Q: What does LAK ΔSCF on r2SCAN geometries give for a hydroxyl's O at interstitial H (charge +1) in low-density non-crystalline InGaZnO4 (mass density 5.24 g/cm³) (remark: a learned potential made the glass; without the cell's charged background, about 0.2 eV higher per unit of positive charge; some sites aren't minima in HSE06; some sites include a lasting rearrangement of the glass)?
A: The O 1s core-level binding energy shift relative to the O average in the defect-free film, averaged over the 5 sites bonded to 1 In and 1 Ga is 1.82 eV and the mean shift in O 1s core-electron binding energy (ΔCEBE) across the 3 sites whose first coordination shell is 3 Zn, measured from the O average in the defect-free film is 1.49 eV.

Q: What does LAK on r2SCAN geometries give for a Ga atom (bonded to 4 O; to 5 O without the defect; 3.24 Å from the defect) at an O vacancy (charge +2; the missing O was bonded to 3 Ga and 1 Zn; nearest metals Zn at 2.3 Å, Ga at 2.4 Å, Ga at 2.5 Å, Ga at 2.6 Å and Ga at 3.2 Å) in amorphous gallium-zinc oxide (5:1 Ga:Zn) (remark: such values missed their lab check; a learned potential made the glass; includes a lasting rearrangement of the glass; the sign means little, as η is near 1)?
A: The ⁷¹Ga quadrupolar coupling constant C_Q is 19.7 MHz.

Q: What does HSE06 ΔSCF on r2SCAN+rVV10 geometries give for a surface O atom (bonded to Zn, and to C of the adsorbate; accepting an H bond from O; 0.6 Å above the adsorbate-free surface's top heavy atom) beside intact adsorbed CO2 on hydroxylated w-ZnO(0001) with a bridging OH coverage of 5.6 nm⁻² (adsorbed at a surface density of 0.92 × 10¹⁴ per cm²) (remark: the slab has an unscreened polarization field; the slab's own field lowers the top's lines by roughly 0.2 eV against the substrate's; a bond of the surface opens)?
A: The O 1s BE (vs. E_vac of the adsorbate-free surface, one-point calibration to experiment) is 534.58 eV and the O 1s CLS relative to the substrate component is 1.46 eV.

Task: estimate the ωB97M-V/C-PCM//B3LYP-D4 result for hydrolysis of the Si–O bond in SiF3-OHf(OH)3 (hafnium silicate cluster model) by water in aqueous solution (associative route in pure H₂O, 3 explicit waters in addition to the reactants) (remark: this method missed its lab check; the change with temperature is unreliable; the metal has fewer neighbors than in many solids, so may react far more easily than its film; the metal may hold too few waters; forms with a further bridge, which can be much lower, were left out).
Answer: log10 of the reaction rate per bond in 1/s from the Eyring equation for pure water at 80 °C 5.1 and log10 of the reaction rate per bond in 1/s from the Eyring equation for pure water at 160 °C 6.3